First-principles data

Formula	Space group	System	Functional	Remark	Result
ordered Hf$_{0.5}$Zr$_{0.5}$O$_2$	#7	nitrogen–lanthanum defect pair (N$_{\mathrm{O}}$–La$_{\mathrm{Hf}}$), polar orthorhombic phase, Hf and Zr in alternate (001) planes, charge 0, at a 4-fold site of O, C1 symmetry, local vibrational mode: the only one, mainly a stretch of O-N	r²SCAN	its lab check passed, but had no case like this; may lie within the host's longitudinal optical band	harmonic wavenumber shift Δν for ¹⁵N-for-¹⁴N substitution at the defect's nitrogen atom -12.9 cm^-1; ¹⁶O → ¹⁸O isotope shift of the harmonic frequency for an O atom 1.52 Å from the defect N atom -18.8 cm^-1
cubic O$_3$Y$_2$	-	zirconium–silicon defect pair (Zr$_{\mathrm{Y}}$–Si$_{\mathrm{Y}}$), charge 0, C1 symmetry, local vibrational mode: the highest of 3	r²SCAN	its lab check passed, but had no case like this	Δω$_{harm}$ (²⁸Si→³⁰Si at defect Si) -10.0 cm^-1; ¹⁶O → ¹⁸O isotope shift of the harmonic frequency for an O atom 1.70 Å from the defect Si atom -12.6 cm^-1